First-principles data

gaseous WI5, name: tungsten pentaiodide by r2SCAN-D4//ωB97X-D3(BJ) (remark: not checked against measurements; probably a little low, as the bonds to iodine come out too short) -> vertical electron affinity 2.94 eV, anion vertical detachment energy 3.21 eV